| crystal | symmetry | system | theory | remark | result |
|---|---|---|---|---|---|
| triclinic CaGe2O5 | - | at 12 gigapascals | DFT-HSE06 | doubtful: two programs disagree under PBEsol | shortest distance from Ge to its first shell of neighbours 1.719 Å |
| Rb2SrCdAs2 | P-4m2 | - | DFT-HSE06 | - | volume 33.9 Å³ per atom |
| CaAg2GeS3Se | P21 | fixed SrAg2GeS3Se cell | DFT-HSE06 | - | mean distance to the nearest neighbour 2.388 Å; mean distance from the Ca site to its 8 nearest neighbours 3.188 Å |
| hexagonal europium(III) chloride | - | - | DFT-HSE06 | - | largest spin moment on one atom 5.956 μB |
| Ti3CoS6 | R-3 | - | MACE-MPA-0 (machine-learned potential) | - | formation energy -1.20 eV per atom |
| CdHfN2 | P3m1 | - | DFT (LDA) | - | formation energy -1.02 eV per atom |
| carbon diselenide | P63/mmc | - | rVV10 | - | formation energy 1.57 eV per atom |
| URh2Ge2 | P4/nmm | - | DFT-r2SCAN | not the ground state | density of states within about 0.2 eV of the Fermi level 0.855 states/eV per atom; spin polarisation near the Fermi level 49.31 %; largest spin moment on one atom 2.352 μB |
| KVCl6 | F-43m | +1% uniaxial strain along [111] | SevenNet-0 (machine-learned potential) | - | energy relative to the unstrained cell 0.083 meV/atom; uniaxial stress, positive in tension 0.087 GPa |
| Na2LiAg3C6 | R32 | - | PET-OMat-S+D3(BJ) (machine-learned potential) | without LO-TO splitting | highest zone-center phonon frequency 1976 cm⁻¹ |
| Ru3PtPdNi7 | Fmmm | - | PET-OMat-S (machine-learned potential) | - | bulk modulus 209 GPa |
| TiRu3Al5 | Imm2 | - | DFT-r2SCAN | - | volume 16.7 Å³ per atom |